Computed values

rutile GeO2 (P42/mnm) with Hf on 4.17% of the Ge sites (1.5×10²¹ cm⁻³) (periodic array of neutral dopants, at the undoped r2SCAN lattice, no spin-orbit coupling) was studied in HSE06 on r2SCAN geometries (remark: not checked against measurements), where its ε̄ − E$_{V}$ of the second-lowest Hf d level in the conduction band equals 6.86 eV, its onset of the second-lowest Hf d-derived conduction-band level above the VBM equals 6.57 eV, its maximum energy of the second-lowest Hf d level within the conduction band above the VBM equals 7.08 eV, its percent occupancy of the second-lowest Hf d resonant level in the conduction band equals 0.0 % and its localisation on Hf of the next-to-lowest Hf d level in the conduction band equals 39 %.